DFT results

Calculations on rock-salt calcium selenide (at 6 GPa) with optB88-vdW yield a hole effective mass (harmonic mean over directions) of 0.375 m_0. With SCAN, we obtain for cubic potassium tantalum oxide (-3.6% biaxial strain in the (001) plane, other dimensions held) (remark: doubtful) a hole effective mass (harmonic mean over directions) of 1.402 m_0. With DFT (PBEsol), we obtain for antifluorite lithium selenide (Fm-3m) (at 2 GPa) a hole effective mass (harmonic mean over directions) of 0.547 m_0. With DFT (PBEsol), we obtain for Mg2N2Sr (P-3m1) (-0.8% biaxial strain in the (0001) plane) a hole effective mass (harmonic mean over directions) of 0.485 m_0, a GH of 75.47 GPa, a polycrystalline Young's modulus (Hill) of 182.5 GPa, an elastic stiffness coefficient c11 of 203.8 GPa and an elastic stiffness coefficient c12 of 60.04 GPa. Calculations on orthorhombic BaI2 (Pnma) with DFT (PBEsol) (remark: doubtful) yield a hole effective mass (harmonic mean over directions) of 0.856 m_0. Calculations on AlBaGeH (P3m1) (+1% biaxial strain in the (0001) plane) with LDA (VWN) (remark: doubtful) yield a hole effective mass (harmonic mean over directions) of 0.599 m_0. With LAK, we obtain for MgO (Fm-3m) a hole effective mass (harmonic mean over directions) of 0.916 m_0. Calculations on layered perovskite strontium orthotitanate (-2% biaxial strain in the (001) plane) with WC yield a hole effective mass (harmonic mean over directions) of 1.361 m_0, an E_strain of 10.49 meV/atom and an avg. in-plane stress (+ = tension) of -6.532 GPa. Calculations on CaN2Zn2 (P-3m1) with DFT (PBEsol) yield a hole effective mass (harmonic mean over directions) of 0.281 m_0. Calculations on MgZnSe2 (P3m1) with revTPSS yield a hole effective mass (harmonic mean over directions) of 0.370 m_0. Calculations on InAl2BN4 (P-42m) (+2% uniaxial strain along [001], other dimensions held) with GLLB-SC yield a hole effective mass (harmonic mean over directions) of 0.596 m_0. With revPBE+D3(BJ)+SOC, we obtain for lithium phosphide (Fm-3m) a hole effective mass (harmonic mean over directions) of 0.405 m_0. Calculations on antifluorite lithium telluride (+2.4% uniaxial strain along [111]) with DFT (PBEsol) yield a hole effective mass (harmonic mean over directions) of 0.455 m_0, an E_strain of 1.997 meV/atom and a σ (uniaxial, tension positive) of 1.186 GPa. With DFT (r2SCAN), we obtain for zinc-blende InP (F-43m) (+2% biaxial strain in the (111) plane) a hole effective mass (harmonic mean over directions) of 0.154 m_0, an E_strain of 8.331 meV/atom and an avg. in-plane stress (+ = tension) of 2.758 GPa. Measurements on unstrained InP (F-43m) find a hole mass of 0.4 m_e (298 K). Calculations on BGaNP (P3m1) (+3.6% biaxial strain in the (0001) plane) with TPSS (remark: doubtful: the gap is so narrow that the bands may be inverted) yield a hole effective mass (harmonic mean over directions) of 0.363 m_0. With DFT (r2SCAN), we obtain for calcium magnesium nitride (P-3m1) a hole effective mass (harmonic mean over directions) of 0.583 m_0. Calculations on GaN2Y (P-4m2) (+1.5% biaxial strain in the (110) plane, other dimensions held) with DFT (PBE) yield a hole effective mass (harmonic mean over directions) of 1.453 m_0. Calculations on AlAs2B (P3m1) with GLLB-SC yield a hole effective mass (harmonic mean over directions) of 0.270 m_0. With DFT (PBE), we obtain for zinc-blende AlP (F-43m) (-0.5% biaxial strain in the (001) plane) a hole effective mass (harmonic mean over directions) of 0.354 m_0. Calculations on F6NaRb2Rh (Fm-3m) (on the lattice of K2NaRhF6) with DFT (PBEsol) (remark: doubtful) yield a hole effective mass (harmonic mean over directions) of 6.444 m_0. With DFT (PBEsol), we obtain for Cd2SeTe2Zn (I-4m2) a hole effective mass (harmonic mean over directions) of 0.141 m_0, a GH of 17.21 GPa, a polycrystalline Young's modulus (Hill) of 46.10 GPa, an elastic stiffness coefficient c11 of 75.29 GPa and an elastic stiffness coefficient c12 of 26.78 GPa. With AM05, we obtain for zinc-blende ZnSe (F-43m) a hole effective mass (harmonic mean over directions) of 0.230 m_0. Experimentally, it has a hole mass of 0.6 m_e (zincblende). Calculations on delafossite copper indium oxide with PBE+U (remark: doubtful: the gap is so narrow that the bands may be inverted) yield a hole effective mass (harmonic mean over directions) of 2.857 m_0. With PBE+D3(BJ), we obtain for KMgH3 (Pm-3m) a hole effective mass (harmonic mean over directions) of 0.687 m_0. Calculations on zinc-blende boron nitride (at 4 GPa) with DFT (LDA) yield a hole effective mass (harmonic mean over directions) of 0.523 m_0. With DFT (r2SCAN), we obtain for GeSi3 (P3m1) (-1% uniaxial strain along [0001]) a hole effective mass (harmonic mean over directions) of 0.215 m_0, an E_strain of 1.396 meV/atom and a σ (uniaxial, tension positive) of -2.129 GPa. With DFT (PBEsol), we obtain for sodium bromide (Fm-3m) (on the lattice of NaCl) a hole effective mass (harmonic mean over directions) of 0.802 m_0. With PBEsol+D3, we obtain for GaAl2P2Sb (Cm) (remark: doubtful) a hole effective mass (harmonic mean over directions) of 0.384 m_0. Calculations on chalcopyrite silver aluminium telluride with DFT (PBE) yield a hole effective mass (harmonic mean over directions) of 0.241 m_0. Calculations on Al2As2InP (I-4m2) (+1.5% biaxial strain in the (001) plane) with PBEsol+D3(BJ) yield a hole effective mass (harmonic mean over directions) of 0.215 m_0, an E_strain of 3.108 meV/atom and an avg. in-plane stress (+ = tension) of 1.425 GPa. Calculations on AlIn2N3 (P-3m1) (+2.4% uniaxial strain along [0001]) with revPBE yield a hole effective mass (harmonic mean over directions) of 0.684 m_0. With DFT (PBE), we obtain for AlBN2 (R3m) (remark: doubtful) a hole effective mass (harmonic mean over directions) of 0.678 m_0.